Computed values

Formula  Space group  Functional  Remark  Result
Ba₂LuPdO₆  Fm-3m, no. 225  MACE-MPA-0 (machine-learned potential)  -  bulk modulus B 120 GPa
Ba2Mn3As2O2  I-4m2  DFT-PBEsol  -  formation enthalpy -1.3 eV atom⁻¹
Sr₂CoO₂Cl₂  I4/mmm, no. 139  BLYP  -  net magnetic moment μ 0.4 μB/atom
Cd₄Te₃S  P-43m, no. 215  DFT-PBEsol  -  formation enthalpy -0.4 eV atom⁻¹
AgAl₂AsSe₂  I-4m2, no. 119  PET-OMAD-S (machine-learned potential)  -  stiffness matrix element C44 29.02 GPa; Poisson's ratio (Voigt–Reuss–Hill average) 0.330; polycrystalline longitudinal elastic wave velocity vl 4.530 km s⁻¹; transverse wave speed cT in a polycrystalline solid 2.284 km s⁻¹; Debye temperature from elastic wave velocities 265.5 K
CsIBr2  P63/mmc  DFT (LDA)  -  formation enthalpy -1.3 eV atom⁻¹
ScAlBi₂O₆  Cm, no. 8  MACE-MPA-0 (machine-learned potential)  -  formation enthalpy -2.4 eV atom⁻¹
LaFBr₂  P6₃/mmc, no. 194  HSE06+D3  without LO-TO splitting  highest optical phonon frequency at Γ 303 cm⁻¹